Relaxed structures from a DFT study of Li on Mg's site next to N on O's site in MgO (Fm-3m)

They can include metastable forms and reference structures, such as a clean host or a free molecule. Learned potentials proposed many of the starting structures, and made any amorphous part.

A periodic cell (LiMg79NO79, charge -1, net moment 1 μB), relaxed in DD-r2SCAN (33.3% exact exchange):
160
Lattice="4.1658 8.3316 -8.3316 8.3316 8.3316 4.1658 8.3316 -8.3316 4.1658" pbc="T T T"
Mg 6.216 8.328 -6.279
O 6.273 6.249 -6.222
Mg 4.165 6.283 -6.248
Mg 8.33 6.253 -6.245
O 8.34 8.335 -6.241
O 8.323 2.091 -4.165
Mg 10.438 2.057 -4.165
O 2.082 4.165 -4.163
Mg 4.164 4.169 -4.166
O 6.247 4.166 -4.163
Mg 8.334 4.163 -4.166
O 10.409 4.172 -4.165
O 4.164 6.244 -4.155
O 8.336 6.249 -4.158
Mg 10.413 6.247 -4.164
Mg 6.249 6.254 -4.166
O 6.253 8.335 -4.156
Mg 8.324 8.332 -4.169
O 10.415 8.332 -4.163
O 8.33 10.416 -4.165
Mg 10.407 10.412 -4.166
O 10.411 12.487 -4.165
Mg 6.248 0.002 -2.082
O 8.321 0.003 -2.077
Mg 10.445 -0.003 -2.114
O 2.085 2.087 -2.085
Mg 4.16 2.08 -2.078
O 6.248 2.086 -2.082
Mg 8.336 2.08 -2.086
O 10.411 2.087 -2.08
Mg 12.497 2.057 -2.107
O 14.582 2.087 -2.08
O 4.165 4.166 -2.083
Mg 6.248 4.166 -2.082
O 8.331 4.166 -2.082
Mg 10.418 4.161 -2.085
O 12.497 4.172 -2.078
Mg 14.577 4.161 -2.086
O 16.661 4.165 -2.082
O 6.248 6.249 -2.082
Mg 8.332 6.248 -2.081
O 10.417 6.25 -2.083
Mg 12.498 6.247 -2.081
O 14.579 6.25 -2.085
O 8.333 8.334 -2.084
Mg 10.414 8.333 -2.081
O 12.499 8.332 -2.084
Mg 14.581 8.333 -2.082
Mg 8.331 10.418 -2.082
O 10.414 10.415 -2.084
Mg 12.496 10.412 -2.075
O 14.578 10.415 -2.083
Mg 16.667 10.412 -2.078
Mg 10.416 12.509 -2.085
O 12.497 12.487 -2.08
Mg 14.577 12.509 -2.085
O 12.496 0.009 -2.023
Mg 6.247 -2.083 0.002
O 8.324 -2.082 0.006
Mg 10.411 -2.078 -0.001
O 2.142 0.009 0.001
Mg 4.166 0.005 0.001
O 6.25 0.002 0.003
Mg 8.335 0.001 -0.006
O 10.407 0.003 0.01
Mg 12.496 0.005 0.002
Mg 2.058 2.057 0.001
O 4.173 2.091 0.001
Mg 6.248 2.087 0
O 8.33 2.084 0
Mg 10.418 2.081 -0.004
O 12.496 2.091 0.009
Mg 14.576 2.08 -0.005
Mg 4.162 4.163 0.001
O 6.249 4.166 -0.002
Mg 8.332 4.169 0.002
O 10.414 4.165 -0.001
Mg 12.496 4.163 -0.003
O 14.58 4.166 0
Mg 16.663 4.169 -0.001
O 8.332 6.244 -0.01
O 12.504 6.249 -0.005
Mg 14.581 6.248 -0.001
O 16.652 6.244 0
Mg 6.247 6.254 0.001
Mg 10.417 6.254 0.002
Mg 18.745 6.283 0
Mg 8.331 8.336 -0.001
O 10.421 8.335 -0.009
Mg 12.493 8.332 0.007
O 14.578 8.334 -0.001
Mg 16.661 8.336 0
O 18.686 8.341 0
Mg 10.41 10.412 0.005
O 12.497 10.416 0.001
Mg 14.58 10.418 0.001
O 8.331 8.341 2.024
O 4.167 -4.166 2.084
Mg 6.251 -4.17 2.087
O 8.33 -4.16 2.079
Mg 10.41 -4.17 2.086
O 6.248 -2.082 2.086
Mg 8.329 -2.084 2.082
O 10.411 -2.082 2.084
Mg 12.495 -2.083 2.082
Mg 6.247 0.001 2.083
O 8.329 0 2.085
Mg 10.414 0.001 2.082
O 12.495 0.002 2.085
Mg 14.58 0.002 2.084
Mg 4.16 2.081 2.079
O 6.25 2.084 2.084
Mg 8.332 2.08 2.076
O 10.413 2.084 2.085
Mg 12.497 2.087 2.083
O 14.58 2.086 2.083
Mg 6.25 4.178 2.086
O 8.331 4.155 2.081
Mg 10.411 4.178 2.086
O 12.499 4.166 2.084
Mg 14.58 4.166 2.084
O 16.66 4.166 2.083
O 6.223 6.249 2.058
O 10.44 6.249 2.058
O 14.58 6.249 2.084
O 18.72 6.249 2.109
Mg 8.331 6.283 2.083
Mg 12.496 6.254 2.082
Mg 16.663 6.254 2.085
Mg 10.383 8.328 2.115
O 12.506 8.335 2.078
Li 8.331 -8.218 4.166
O 8.331 -6.196 4.166
Mg 8.331 -4.169 4.166
O 10.418 -4.16 4.166
O 8.331 -2.08 4.166
Mg 10.415 -2.084 4.165
O 12.491 -2.082 4.159
Mg 8.331 -0.002 4.166
O 10.413 0 4.165
Mg 12.503 0.001 4.171
O 14.574 0.003 4.157
O 8.331 2.072 4.166
Mg 10.421 2.08 4.167
O 12.498 2.084 4.166
Mg 14.584 2.08 4.172
O 16.663 2.091 4.158
Mg 8.331 4.116 4.166
O 10.416 4.155 4.167
Mg 12.496 4.169 4.168
O 14.579 4.166 4.167
Mg 16.663 4.163 4.17
N 8.331 6.236 4.166
O 12.507 6.244 4.167
Mg 10.414 6.283 4.167
Mg 12.498 -2.078 6.246
O 12.487 0.003 6.242
O 14.577 2.087 6.247
Mg 14.611 -0.003 6.281
Mg 16.663 2.057 6.274

A periodic cell (LiMg79NO79, charge +3, net moment 1 μB), relaxed in r2SCAN:
160
Lattice="4.2038 8.4076 -8.4076 8.4076 8.4076 4.2038 8.4076 -8.4076 4.2038" pbc="T T T"
N 4.913 9.014 -7.804
Mg 4.204 6.212 -6.366
O 6.278 6.398 -6.37
O 8.403 4.207 -6.304
Mg 8.443 10.531 -6.284
Mg 6.428 8.432 -6.127
O 4.215 6.354 -4.26
Mg 10.412 2.048 -4.202
O 8.384 2.101 -4.203
O 2.108 4.195 -4.198
Mg 4.201 4.192 -4.206
O 6.292 4.214 -4.217
Mg 8.397 4.2 -4.21
O 10.559 4.155 -4.203
Mg 12.611 4.369 -4.201
Mg 6.298 6.293 -4.192
O 8.398 6.31 -4.226
Mg 10.502 6.321 -4.213
O 6.279 8.417 -4.181
Mg 8.439 8.408 -4.167
O 10.504 8.407 -4.219
O 8.402 10.498 -4.206
Mg 10.512 10.506 -4.205
O 10.498 12.595 -4.208
O 12.753 1.79 -4.014
O 12.751 0.191 -2.416
Mg 10.42 0.001 -2.161
O 8.397 -0.003 -2.108
Mg 4.205 2.091 -2.105
O 6.291 2.093 -2.096
Mg 8.388 2.105 -2.104
O 10.544 2.09 -2.12
O 14.728 2.11 -2.094
O 4.188 4.195 -2.096
Mg 6.302 4.199 -2.108
O 8.409 4.195 -2.12
Mg 10.493 4.214 -2.113
O 12.619 4.224 -2.122
Mg 14.733 4.252 -2.072
O 6.296 6.3 -2.11
Mg 8.402 6.295 -2.112
O 10.509 6.298 -2.124
Mg 12.61 6.338 -2.094
O 14.707 6.312 -2.097
Mg 16.813 6.308 -2.1
O 8.403 8.4 -2.111
Mg 10.513 8.407 -2.117
O 12.608 8.409 -2.105
Mg 14.707 8.408 -2.103
Mg 8.412 10.512 -2.102
O 10.509 10.507 -2.112
Mg 12.61 10.496 -2.108
O 14.707 10.499 -2.094
Mg 16.8 10.499 -2.103
Mg 10.506 12.596 -2.11
O 12.617 12.591 -2.103
Mg 14.712 12.563 -2.095
O 2.075 2.037 -2.005
Mg 12.589 2.262 -1.944
O 10.568 0.005 -0.06
Mg 6.34 -2.122 0.004
O 8.43 -2.112 -0.001
Mg 10.525 -2.097 -0.02
Mg 4.408 -0.01 -0.003
O 6.359 -0.007 0
Mg 8.428 -0.003 -0.009
O 4.189 2.055 0.012
Mg 6.342 2.113 -0.001
O 8.424 2.096 -0.016
Mg 10.498 2.098 0.008
O 12.621 2.086 0.018
Mg 14.732 2.131 0.048
Mg 2.225 2.285 0.026
Mg 4.24 4.244 0.003
O 6.305 4.193 -0.008
Mg 8.411 4.194 -0.015
O 10.525 4.201 -0.006
Mg 12.611 4.246 0.045
O 14.7 4.205 0.008
Mg 16.813 4.201 0.005
Mg 6.309 6.301 -0.005
O 8.415 6.285 -0.021
Mg 10.505 6.291 -0.034
O 12.598 6.315 0.013
Mg 14.706 6.309 0.011
O 16.797 6.289 0.003
Mg 18.876 6.262 -0.009
Mg 8.39 8.385 -0.041
O 10.511 8.404 -0.044
Mg 12.614 8.407 -0.018
O 14.693 8.403 0.013
Mg 16.781 8.386 -0.02
O 18.846 8.386 -0.02
Mg 10.515 10.512 -0.041
O 12.594 10.499 0.017
Mg 14.7 10.502 0.002
Mg 12.609 0.004 0.161
Mg 10.469 8.39 1.93
O 8.415 8.381 2.028
Mg 6.318 -4.221 2.111
Mg 10.508 -4.186 2.09
Mg 4.211 -2.113 2.092
O 6.312 -2.107 2.097
Mg 8.422 -2.084 2.086
O 10.518 -2.098 2.091
Mg 12.611 -2.11 2.118
O 4.19 0.008 2.055
Mg 6.347 0.001 2.112
O 8.427 0 2.085
Mg 10.505 0.001 2.119
O 12.611 -0.002 2.137
Mg 14.72 -0.002 2.13
O 6.309 2.093 2.091
Mg 8.415 2.094 2.095
O 10.52 2.089 2.095
Mg 12.613 2.113 2.138
O 14.713 2.107 2.112
O 4.202 4.201 2.092
Mg 6.311 4.198 2.097
O 8.417 4.183 2.082
Mg 10.508 4.169 2.091
O 12.604 4.213 2.12
Mg 14.716 4.211 2.116
O 16.819 4.208 2.104
O 6.309 6.299 2.098
Mg 8.406 6.257 2.057
O 10.498 6.341 2.144
Mg 12.6 6.313 2.117
O 14.7 6.311 2.12
Mg 16.808 6.296 2.099
O 18.955 6.333 2.083
Mg 14.734 8.403 2.089
O 8.425 -4.258 2.154
O 12.547 8.407 2.164
Li 7.986 7.965 3.768
O 10.486 -4.177 4.214
O 8.408 -2.063 4.194
Mg 10.523 -2.067 4.207
O 12.612 -2.105 4.206
Mg 8.413 0.011 4.203
O 10.51 0.002 4.204
Mg 12.608 -0.001 4.212
O 14.71 -0.002 4.199
O 8.405 2.09 4.195
Mg 10.509 2.082 4.208
O 12.623 2.101 4.22
Mg 14.715 2.099 4.201
O 16.828 2.099 4.192
Mg 8.386 4.153 4.183
O 10.515 4.155 4.209
Mg 12.622 4.182 4.214
O 14.718 4.205 4.22
Mg 16.825 4.199 4.199
Mg 10.468 6.126 4.191
O 8.413 6.224 4.181
O 12.554 6.355 4.213
Mg 16.819 2.041 6.221
O 12.597 -0.002 6.299
Mg 14.675 -0.01 6.269
O 14.751 2.085 6.342

A periodic cell (LiMg79NO79, net moment 2 μB), relaxed in r2SCAN:
160
Lattice="4.2038 8.4076 -8.4076 8.4076 8.4076 4.2038 8.4076 -8.4076 4.2038" pbc="T T T"
Mg 4.223 6.325 -6.299
O 6.297 6.256 -6.313
Mg 8.37 6.341 -6.307
Mg 8.386 10.49 -6.3
Li 6.304 8.408 -6.131
O 8.405 2.101 -4.204
Mg 10.503 2.1 -4.199
O 2.1 4.2 -4.198
Mg 4.206 4.208 -4.206
O 6.305 4.199 -4.2
Mg 8.404 4.209 -4.209
O 10.516 4.196 -4.207
Mg 12.613 4.211 -4.2
O 4.201 6.304 -4.202
Mg 6.303 6.329 -4.224
O 8.406 6.305 -4.207
Mg 10.503 6.309 -4.211
O 6.304 8.408 -4.153
Mg 8.382 8.409 -4.225
O 10.511 8.407 -4.202
O 8.405 10.51 -4.202
Mg 10.501 10.505 -4.207
O 12.609 10.505 -4.203
O 10.5 12.604 -4.203
Mg 12.594 12.596 -4.198
O 12.585 14.687 -4.203
Mg 6.314 0.003 -2.101
O 8.405 0 -2.102
Mg 10.498 -0.003 -2.092
O 12.563 -0.007 -2.11
O 2.107 2.086 -2.088
Mg 4.21 2.11 -2.098
O 6.307 2.102 -2.101
Mg 8.41 2.106 -2.103
O 10.51 2.103 -2.108
Mg 12.647 2.066 -2.103
O 14.719 2.151 -2.109
O 4.203 4.206 -2.102
Mg 6.308 4.211 -2.106
O 8.411 4.205 -2.104
Mg 10.515 4.197 -2.106
O 12.61 4.206 -2.106
Mg 14.714 4.216 -2.092
O 6.307 6.302 -2.096
Mg 8.404 6.308 -2.11
O 10.509 6.303 -2.106
Mg 12.609 6.306 -2.106
O 14.71 6.311 -2.099
Mg 16.813 6.306 -2.1
O 8.41 8.408 -2.099
Mg 10.503 8.407 -2.115
O 12.611 8.407 -2.103
Mg 14.713 8.407 -2.103
O 16.811 8.407 -2.101
Mg 8.401 10.508 -2.106
O 10.506 10.509 -2.102
Mg 12.608 10.508 -2.103
O 14.711 10.504 -2.099
Mg 16.814 10.509 -2.1
Mg 10.508 12.613 -2.101
O 12.604 12.601 -2.099
Mg 14.709 12.599 -2.091
Mg 6.311 -2.1 0.007
O 8.407 -2.104 0.003
Mg 10.512 -2.099 -0.002
N 2.101 0 0.019
Mg 4.282 0.041 0.035
O 6.325 0.006 -0.005
Mg 8.413 0.002 0.002
O 10.507 0 0.002
Mg 12.633 -0.002 -0.019
O 4.229 2.128 -0.001
Mg 6.32 2.119 0.005
O 8.413 2.106 -0.002
Mg 10.517 2.098 -0.006
O 12.612 2.102 0
Mg 14.713 2.079 -0.019
Mg 2.142 2.182 0.034
Mg 4.219 4.22 0.004
O 6.315 4.212 0
Mg 8.411 4.206 -0.002
O 10.512 4.207 0.003
Mg 12.614 4.199 -0.003
O 14.709 4.209 0.007
Mg 16.807 4.197 0
Mg 6.308 6.307 -0.001
O 8.413 6.309 0.003
Mg 10.508 6.295 -0.016
O 12.605 6.311 0.005
Mg 14.709 6.305 0.006
O 16.807 6.304 0.004
Mg 18.901 6.288 0.006
Mg 8.398 8.407 -0.015
O 10.51 8.408 -0.02
Mg 12.619 8.409 -0.014
O 14.708 8.408 0.006
Mg 16.809 8.406 0.001
O 18.897 8.402 -0.006
Mg 20.939 8.366 0.034
Mg 10.51 10.52 -0.014
O 12.608 10.506 0.004
Mg 14.713 10.511 0.003
Mg 10.509 8.408 1.994
Mg 6.301 -4.199 2.104
O 8.411 -4.21 2.107
Mg 10.513 -4.192 2.1
O 6.307 -2.104 2.098
Mg 8.409 -2.101 2.102
O 10.509 -2.1 2.101
Mg 12.616 -2.096 2.098
O 4.25 0.007 2.094
Mg 6.316 0.003 2.112
O 8.411 0 2.103
Mg 10.514 0 2.098
O 12.607 0 2.108
Mg 14.711 0 2.1
O 6.314 2.108 2.102
Mg 8.41 2.102 2.102
O 10.511 2.1 2.1
Mg 12.615 2.097 2.1
O 14.712 2.108 2.112
Mg 6.301 4.2 2.104
O 8.41 4.204 2.102
Mg 10.508 4.192 2.1
O 12.605 4.209 2.109
Mg 14.709 4.201 2.102
O 16.81 4.202 2.107
O 6.305 6.308 2.103
Mg 8.401 6.299 2.107
O 10.504 6.322 2.116
Mg 12.603 6.311 2.112
O 14.704 6.311 2.111
Mg 16.812 6.302 2.106
O 18.907 6.299 2.105
O 8.424 8.402 2.116
O 12.595 8.413 2.116
O 8.438 -6.336 4.203
O 10.514 -4.183 4.198
O 8.407 -2.1 4.202
Mg 10.511 -2.095 4.202
O 12.613 -2.097 4.205
Mg 8.407 0 4.203
O 10.508 0 4.205
Mg 12.61 0 4.202
O 14.717 0.001 4.211
Mg 10.508 2.095 4.203
O 12.612 2.1 4.208
Mg 14.713 2.103 4.206
O 16.818 2.099 4.211
O 10.504 4.183 4.199
Mg 12.608 4.196 4.21
O 14.706 4.21 4.208
Mg 16.814 4.203 4.207
Mg 10.468 6.225 4.238
O 12.579 6.336 4.204
O 12.614 -4.194 6.307
Mg 14.704 -0.003 6.305
O 14.719 2.097 6.312
Mg 16.821 2.097 6.315
O 12.612 4.201 6.302

A periodic cell (LiMg79NO79, charge -1, net moment 1 μB), relaxed in r2SCAN:
160
Lattice="4.2038 8.4076 -8.4076 8.4076 8.4076 4.2038 8.4076 -8.4076 4.2038" pbc="T T T"
Mg 4.203 6.34 -6.31
O 6.331 6.306 -6.278
Mg 8.405 6.311 -6.302
Mg 6.273 8.404 -6.336
O 8.416 8.411 -6.298
O 8.399 2.11 -4.203
Mg 10.534 2.076 -4.203
O 2.101 4.203 -4.201
Mg 4.202 4.208 -4.204
O 6.304 4.204 -4.201
Mg 8.41 4.201 -4.203
O 10.504 4.21 -4.203
O 4.202 6.301 -4.193
Mg 6.306 6.311 -4.204
O 8.413 6.306 -4.196
Mg 10.508 6.304 -4.202
O 6.31 8.411 -4.193
Mg 8.4 8.408 -4.207
O 10.51 8.408 -4.201
O 8.406 10.511 -4.203
Mg 10.502 10.507 -4.204
O 10.506 12.6 -4.203
Mg 6.305 0.002 -2.101
O 8.397 0.003 -2.096
Mg 10.54 -0.004 -2.133
O 2.104 2.106 -2.103
Mg 4.198 2.099 -2.097
O 6.305 2.105 -2.101
Mg 8.412 2.099 -2.105
O 10.506 2.106 -2.099
Mg 12.611 2.076 -2.127
O 14.715 2.106 -2.099
O 4.203 4.204 -2.102
Mg 6.305 4.204 -2.101
O 8.407 4.204 -2.101
Mg 10.513 4.199 -2.104
O 12.611 4.21 -2.097
Mg 14.71 4.199 -2.105
O 16.812 4.203 -2.102
O 6.305 6.306 -2.101
Mg 8.408 6.305 -2.1
O 10.512 6.307 -2.102
Mg 12.612 6.304 -2.1
O 14.712 6.307 -2.104
O 8.409 8.41 -2.103
Mg 10.509 8.409 -2.1
O 12.613 8.408 -2.103
Mg 14.714 8.409 -2.101
Mg 8.407 10.513 -2.101
O 10.509 10.51 -2.103
Mg 12.61 10.507 -2.095
O 14.711 10.51 -2.102
Mg 16.819 10.507 -2.097
Mg 10.511 12.624 -2.103
O 12.611 12.6 -2.098
Mg 14.711 12.624 -2.103
O 12.61 0.009 -2.042
Mg 6.304 -2.102 0.002
O 8.399 -2.101 0.006
Mg 10.506 -2.097 -0.001
O 2.161 0.009 0.001
Mg 4.204 0.004 0.001
O 6.307 0.002 0.003
Mg 8.411 0.001 -0.006
O 10.502 0.003 0.01
Mg 12.61 0.004 0.002
Mg 2.076 2.076 0.001
O 4.211 2.11 0.001
Mg 6.305 2.106 0
O 8.406 2.103 0
Mg 10.513 2.1 -0.004
O 12.61 2.11 0.008
Mg 14.709 2.099 -0.005
Mg 4.2 4.201 0.001
O 6.306 4.204 -0.002
Mg 8.409 4.208 0.001
O 10.509 4.203 -0.001
Mg 12.611 4.201 -0.003
O 14.713 4.204 0
Mg 16.815 4.208 -0.001
Mg 6.304 6.311 0.002
O 8.408 6.301 -0.009
Mg 10.511 6.311 0.002
O 12.618 6.306 -0.005
Mg 14.714 6.305 -0.001
O 16.805 6.301 0
Mg 18.922 6.341 0
Mg 8.408 8.411 -0.001
O 10.516 8.411 -0.009
Mg 12.607 8.408 0.007
O 14.711 8.41 -0.001
Mg 16.813 8.411 0
O 18.857 8.417 0
Mg 10.505 10.507 0.005
O 12.611 10.511 0.001
Mg 14.713 10.513 0.001
O 8.407 8.417 2.043
O 4.205 -4.204 2.103
Mg 6.308 -4.208 2.107
O 8.406 -4.198 2.098
Mg 10.505 -4.208 2.105
O 6.305 -2.101 2.106
Mg 8.405 -2.103 2.101
O 10.506 -2.101 2.103
Mg 12.609 -2.102 2.101
Mg 6.303 0.001 2.102
O 8.405 0.001 2.104
Mg 10.509 0.001 2.101
O 12.609 0.002 2.104
Mg 14.713 0.002 2.103
Mg 4.198 2.1 2.098
O 6.307 2.103 2.103
Mg 8.408 2.099 2.096
O 10.508 2.103 2.104
Mg 12.611 2.106 2.102
O 14.713 2.105 2.102
Mg 6.307 4.216 2.105
O 8.407 4.193 2.1
Mg 10.507 4.216 2.105
O 12.613 4.204 2.103
Mg 14.713 4.204 2.103
O 16.812 4.204 2.102
O 6.279 6.306 2.076
Mg 8.407 6.341 2.108
O 10.536 6.306 2.076
Mg 12.61 6.311 2.101
O 14.713 6.306 2.103
Mg 16.816 6.311 2.104
O 18.89 6.306 2.129
Mg 10.478 8.404 2.134
O 12.621 8.411 2.097
Li 8.407 -8.3 4.204
O 8.407 -6.252 4.204
Mg 8.407 -4.207 4.204
O 10.513 -4.198 4.204
O 8.407 -2.099 4.204
Mg 10.51 -2.103 4.203
O 12.605 -2.101 4.197
Mg 8.407 -0.002 4.204
O 10.507 0 4.202
Mg 12.617 0.001 4.208
O 14.707 0.003 4.194
O 8.407 2.092 4.204
Mg 10.516 2.099 4.205
O 12.611 2.103 4.204
Mg 14.717 2.099 4.21
O 16.815 2.11 4.197
Mg 8.407 4.157 4.204
O 10.512 4.193 4.205
Mg 12.61 4.208 4.206
O 14.712 4.204 4.205
Mg 16.815 4.201 4.208
N 8.407 6.292 4.204
Mg 10.504 6.341 4.205
O 12.621 6.301 4.205
Mg 12.612 -2.097 6.304
O 12.601 0.003 6.299
Mg 14.744 -0.004 6.337
O 14.711 2.106 6.304
Mg 16.815 2.076 6.332
